hexagonal SnMoS4 (P-6m2, no. 187) | DFT-LDA | wavenumber of the lowest-lying optical phonon at the Brillouin zone centre (negative if imaginary) 38.29 cm⁻¹
hexagonal LiNbF3 (P6_3/mmc, no. 194) | GGA-PBEsol | wavenumber of the lowest-lying optical phonon at the Brillouin zone centre (negative if imaginary) -138.4 cm⁻¹
trigonal In2AlSb2As (P3m1, no. 156), +2.4% biaxial strain in the (0001) plane, other dimensions held | GGA-PBEsol | wavenumber of the lowest-lying optical phonon at the Brillouin zone centre (negative if imaginary) 33.90 cm⁻¹
hexagonal-diamond Ge (P63/mmc), +3.6% shear strain between [11-20] and [0001] | GFN1-xTB (tight binding) | wavenumber of the lowest-lying optical phonon at the Brillouin zone centre (negative if imaginary) 49.05 cm⁻¹
hexagonal YGaO3 (P6_3/mmc, no. 194) | MACE-MPA-0 (machine-learned potential) | wavenumber of the lowest-lying optical phonon at the Brillouin zone centre (negative if imaginary) 80.24 cm⁻¹
monoclinic SnTiS2Se2 (P2/m, no. 10) | DFT-LDA | wavenumber of the lowest-lying optical phonon at the Brillouin zone centre (negative if imaginary) 56.17 cm⁻¹
HfZrO4 (P-4m2), +3% biaxial strain in the (100) plane, other dimensions held | GGA-PBEsol | wavenumber of the lowest-lying optical phonon at the Brillouin zone centre (negative if imaginary) -82.16 cm⁻¹ | average ε_∞ 5.313 | polarization-averaged long-wavelength refractive index 2.305
orthorhombic Ga3AsSb2 (Imm2, no. 44), -0.8% uniaxial strain along [100] | GGA-PBE | wavenumber of the lowest-lying optical phonon at the Brillouin zone centre (negative if imaginary) 54.58 cm⁻¹